First-principles data

Formula	Space group	System	Functional	Largest moment of an atom by PBEsol+U+V [μB]
orthorhombic potassium manganese trichloride	Pnma, #62	element: Mn	PBEsol+U+V (U and V by linear response)	4.43
MnFeAsO6	P-421m	element: Fe	PBEsol+U+V (U and V by linear response)	3.90
hexagonal molybdenum(III) chloride	P6$_3$/mcm, #193	element: Mo	PBEsol+U+V (U and V by linear response)	2.05
monoclinic lithium manganese dioxide	Cm, #8	element: Mn	PBEsol+U+V (U and V by linear response)	3.32